r²SCAN on HSE06 geometries run on β-Ga2O3 [C2/m], S on O's site next to a vacancy of O, charge +1, spin 1/2, on the O site with 3 Ga at a mean 1.91 Å and the O site with 3 Ga at a mean 1.91 Å, about C1 symmetry, nucleus: Ga with 5 O at 1.90 to 2.02 Å, 3.54 Å from the atom with the most spin (remark: this charge is never the stable one; the isotropic part lacks core polarization; in a test radical the isotropic part was over 25% off the all-electron value) finished: gallium-69 contact hyperfine constant = 116 MHz, ⁶⁹Ga anisotropic hyperfine parameter b (A∥ = a + 2b) = 6.31 MHz
rev-vdW-DF2 run on TSA adsorbed on bare Ti(0001), coverage 0.84 per nm², reacted: split into Si3NH3 (on Ti) and 6 × H (on Ti), 6 Si-H bonds opened (remark: the program warned about an electronic state) finished: shortest interfacial Si-Ti bond, adsorbate Si to substrate Ti = 2.47 Å
HSE06 run on O interstitial in 1:2:1 (In:Ga:Zn) amorphous In-Ga-Zn oxide, at a site where it rests at charge 0 as a peroxide ion, with O bonded to In at 2.11 Å, In at 2.21 Å, and O bonded to Zn at 2.03 Å, Zn at 2.21 Å, In at 2.25 Å, Fermi level at the conduction band minimum, against ½O2 (remark: a learned potential made the glass; not checked against measurements, and a related check on crystals missed; a single hole may be bound too weakly; one site in one model) finished: charged-state formation energy (q = -1) = 0.46 eV
r²SCAN+rVV10 run on adsorbate-free Cu(111), reaction CoCp(CO)2 → Co(C5H5)(CO)* + CO* (dissociative adsorption), 0.88 nm² cell (remark: not checked against measurements; a structure isn't fully relaxed) finished: adsorption energy prior to reaction, negative for binding = -1.33 eV, ΔE_rxn from the separated reactants to the product = -1.54 eV
HSE06 run on InGaZnO4 [P2/m], W on In's site next to a vacancy of Zn, with its cations ordered, on the In site with 6 O neighbours at a mean 2.19 Å, net spin 1 μB at charge +2 and 0 μB at charge +1 (remark: such values missed their lab check) finished: emission linewidth at 0 K for electron capture by the +2 charge state = 0.47 eV
r2SCAN run on ferroelectric orthorhombic hafnium(IV) oxide, strontium-for-hafnium substitution next to a hydrogen interstitial, charge -3, C1 symmetry, local vibrational mode: the 2nd highest of 3 finished: change in harmonic wavenumber upon deuteration at the defect's H site = -356.2 cm⁻¹, H/D wavenumber ratio in the harmonic approximation on deuteration of the defect = 1.381
r2SCAN run on amorphous oxide with a metal composition of In:Ga:Zn = 1:4:1, O atom (bonded to 1 In, 1 Ga and 1 Zn; 3.61 Å from the defect) at interstitial H (charge +1; as a hydroxyl; nearest metals Ga at 2.2 Å, Zn at 2.4 Å, Ga at 2.7 Å, In at 2.8 Å and In at 2.9 Å) (remark: not checked against measurements; a learned potential made the glass; without the cell's charged background, about 0.2 eV higher per unit of positive charge; with the core hole its sign may differ) finished: initial-state chemical shift of the O 1s binding energy from its mean in the defect-free film = 0.22 eV, initial-state O 1s core-level binding energy shift relative to the same atom in the defect-free structure = 0.29 eV
rev-vdW-DF2 run on elementary reaction Al(CH3)2Cl(ads) + ZrI4(ads) → Al(CH3)2ClI(ads) + ZrI3(ads) on the Al-terminated (110) surface of ZrAl3 (D0_23) (remark: this method puts whole depositions too far uphill) finished: surface reaction energy ΔE, each adsorbate in its own cell = 0.66 eV
r2SCAN run on amorphous In-Ga-Zn oxide (In:Ga:Zn = 2:1:1), Ga atom (bonded to 4 O; 3.22 Å from the defect) at an O vacancy with one H 2.1 Å away (charge -1; as H on metal; the missing O was bonded to 2 In and 1 Ga; the metals nearest to the vacant site are Ga at 1.5 Å, In at 1.7 Å, In at 2.3 Å, Ga at 3.8 Å and In at 3.9 Å) (remark: such values missed their lab check; a learned potential made the glass; metals trap two of the electrons, and in HSE06 such forms are almost never as stable as charge +1) finished: nuclear quadrupole coupling constant C_Q of ⁷¹Ga = 17.1 MHz, EFG tensor asymmetry = 0.87
HSE06 run on diamond cubic elemental silicon [Fd-3m], substitutional boron atom next to a nickel interstitial, charge 0, spin 1/2, about Cs symmetry, nucleus: Si with 4 Si at 2.36 to 2.38 Å, 2.93 Å from the atom with the most spin, mean of 2 alike (remark: the isotropic part lacks core polarization) finished: ²⁹Si isotropic hyperfine coupling constant = -5.73 MHz, ²⁹Si anisotropic hyperfine parameter b (with A∥ = a + 2b) = -1.42 MHz
r2SCAN run on amorphous In-Zn-O with In:Zn = 1:2, O atom (bonded to 2 In and 2 Zn; 3.83 Å from the defect) at an O vacancy with one H 2.4 Å away (charge -1; as H on metal; the missing O was bonded to 2 In and 2 Zn; the metals nearest to the vacant site are In at 1.8 Å, Zn at 2.2 Å, In at 2.4 Å, Zn at 2.4 Å and Zn at 3.5 Å) (remark: such values missed their lab check; a learned potential made the glass; it may ionize in a larger cell; metals trap two of the electrons, and in HSE06 such forms are almost never as stable as charge +1) finished: ¹⁷O C_Q = 1.48 MHz, EFG tensor asymmetry = 0.17
PBE0-D3(BJ)//ωB97X-D3(BJ) run on gas-phase abstraction pathway from Si(CH3)4 + Br to Si(CH2)(CH3)3 + HBr finished: ΔH_rxn at 298 K = 54.1 kJ/mol
HSE06 on r²SCAN+rVV10 geometries run on a free-standing (110) film of 6 cation layers cut from tetragonal (P42/nmc) ZrO2, indexed on a 3.6 × 3.6 × 5.2 Å cell, with 1 × (O replaced by 2 Cl) on each face per 26 Å² cell (remark: not checked against measurements; the bare film is only metastable; it may have no barrier to the lower form; only metastable) finished: total-energy change per oxygen atom of the bare film replaced by 2 Cl, with uptake of HCl and release of H2O (exothermic if negative) = -1.239 eV, IE shift vs. bare film (from bulk Ev, avg. of both faces) = 0.91 eV
rev-vdW-DF2 run on Si2Cl6 adsorbed on Co/Si-terminated CoSi(100) precovered with 2.6 acac per nm², 1.56 nm² cell, acac: acetylacetonate finished: r_max(Cl–Si), adsorbate-internal bonds = 2.05 Å, intra-adsorbate Si–Si bond length = 2.35 Å
HSE06 run on As on Al's site near the interface of Al2O3 on cation-terminated In0.5Ga0.5As(001), 5.8 Å into the amorphous Al2O3 from interface 1, the upper cation-terminated (001) face of In0.5Ga0.5As against Al2O3, at a site bonded to 5 O (remark: one site in one model; one charge is only metastable; includes a wider rearrangement of the stack; not converged with the cell's size; this method missed its lab check; includes rebonding) finished: mass-weighted displacement ΔQ between charge states +1 and 0 = 19.7 amu^½ Å
HSE06 run on 3C-carborundum [F-43m], gallium-for-silicon substitution, net spin 1 μB at charge 0 and 0 μB at charge -1 (remark: from an extrapolated curve; such values missed their lab check) finished: relaxation energy in charge state 0, from the equilibrium geometry of charge state -1 = 0.23 eV, HR factor, q = 0, starting at the q = -1 geometry = 4.2
r²SCAN + harmonic transition-state theory run on V2N [P-31m], B migration by the interstitial mechanism, in the slowest direction, along [001] (remark: not checked against measurements; the lowest interstitial has a host atom off its site, which may take a high barrier to reach; in the undisturbed crystal it would dissolve less, bind to vacancies more strongly and perhaps move faster; one saddle of the network is mostly a move of host atoms, with an assumed prefactor) finished: log₁₀ D (D in m²/s) at 100 °C = -42.4, log₁₀ D (D in m²/s) at 400 °C = -26.3, log₁₀ D (D in m²/s) at 800 °C = -18.8, Arrhenius activation energy Ea of diffusion at 400 °C = 2.68 eV, log10 D0 (D0 in m²/s, T = 400 °C) = -6.2
HSE06 run on V_O–2F complex near the Al2O3/GaN(0001) interface, 1.1 Å into the amorphous Al2O3 from interface 2, the N face, (000-1), of GaN against Al2O3 (remark: one site in one model; a nearby site is lower; a lower state of another sort isn't counted; a lower structure may be missing; not checked against measurements) finished: binding energy (positive if bound) relative to 2 separate atoms of interstitial F 5.2 Å into the amorphous Al2O3 (Fermi level at the VBM of GaN) = 3.60 eV
r2SCAN run on Mn on the Ni sublattice at the Σ9 (221)[1-10] symmetric tilt GB of CsCl-ordered NiAl, one solute atom per 0.74 nm² (remark: not checked against measurements) finished: energy of the solute at its most stable segregation site minus that on a substitutional site in bulk NiAl = -0.57 eV
PBE0-D3(BJ)/SMD//B3LYP-D4 with no outer waters run on aqueous conversion of [VO(H2PO4)(H2O)4]⁺ (distorted octahedral, doublet, ligand bound by 1 phosphoryl O, protonated at phosphoryl O ×2) to [VO(H2PO4)(H2O)3]⁺ (square pyramidal, doublet, ligand bound by 1 phosphoryl O, protonated at phosphoryl O ×2), balanced by liquid water; ligand, in any protonation state: phosphate (remark: not checked against measurements) finished: Gibbs energy change under standard-state conditions at 25 °C = 2.8 kJ/mol
r²SCAN on HSE06 geometries run on α-Al2O3 [R-3c], Hf on Al's site next to Si on Al's site, charge +1, spin 1/2, about C3 symmetry, nucleus: O with 2 Al at 1.80 to 1.81 Å and 1 Hf at 2.04 Å, 2.39 Å from the atom with the most spin, mean of 3 alike (remark: this charge is never the stable one; in a test radical the isotropic part was over 25% off the all-electron value) finished: Fermi contact hyperfine coupling a_iso of ¹⁷O = -70.8 MHz, ¹⁷O dipolar hyperfine coupling T (A∥ = a_iso + 2T) = -17.2 MHz
ωB97M-V//ωB97X-D3(BJ) run on gas-phase dissociative ionization SiCl3(hfac) + e⁻ → SiCl3 + hfac⁺ (rearranged) + 2 e⁻, hfac: hexafluoroacetylacetonato (remark: not checked against measurements) finished: thermodynamic energy threshold E_thr at 0 K = 14.28 eV
r2SCAN run on P63mc AlN containing 3.0×10²¹ cm⁻³ of Te_N substitutional defects (6.25% of N sites), periodic array of neutral dopants, at the undoped r2SCAN lattice (remark: not checked against measurements; the structure may be peculiar to so small a cell) finished: direction-averaged linear strain of the lattice at zero stress = 2.576 %, Δc/c upon cell relaxation = 2.698 %, lattice strain perpendicular to the c axis upon cell relaxation = 2.515 %, linear lattice dilation per unit dopant density = 8.58 Å³, calculated band gap change due to dopant-induced lattice strain alone = -0.698 eV
r²SCAN+rVV10 run on polar orthorhombic (Pca21) HfO2 with Mg on 3.12% of the cation sites and Mo on 3.12% of the cation sites, stress-free, one quasi-random Hf30MgMoO64 cell, single domain, axis 1 the long one and 3 along the polarization as counted from fluorite (remark: not checked against measurements) finished: 33 component of the piezoelectric strain tensor d = -2.0 pm/V, 31 component of the piezoelectric strain tensor d = -4.3 pm/V, 32 component of the piezoelectric strain tensor d = -1.8 pm/V, 15 component of the piezoelectric strain tensor d = -3.3 pm/V, 24 component of the piezoelectric strain tensor d = 7.1 pm/V, effective piezoelectric coefficient d33,f of a clamped film along c = -3.75 pm/V